Computed values

PET-MAD-S 1.6 (machine-learned potential) gives B7P3As2Sb2 in R3m a lowest zone-center optical phonon frequency (negative if imaginary) of 70.17 cm^-1.
r2SCAN+D3(BJ) predicts that CBrN in No. 107 (at 4 GPa) has a lowest zone-center optical phonon frequency (negative if imaginary) of 182.2 cm^-1.
EAM (force field) gives PdNi4 in C2/m a lowest zone-center optical phonon frequency (negative if imaginary) of 121.2 cm^-1.
hybrid DFT (HSE06) predicts that C4H12I4N2 in P-1 has a lowest zone-center optical phonon frequency (negative if imaginary) of 25.47 cm^-1.
DFT-PBEsol gives AlV₂ in No. 63 a lowest zone-center optical phonon frequency (negative if imaginary) of 159.8 cm^-1.
DFT-PBEsol predicts that BaSeCl in Immm has a lowest zone-center optical phonon frequency (negative if imaginary) of 28.81 cm^-1.
MACE-MPA-0 (machine-learned potential) predicts that FeHf₂N in No. 160 has a lowest zone-center optical phonon frequency (negative if imaginary) of 76.78 cm^-1.
PET-OMat-S (machine-learned potential) predicts that GaNiTi₄N₂ in No. 187 has a lowest zone-center optical phonon frequency (negative if imaginary) of 82.32 cm^-1.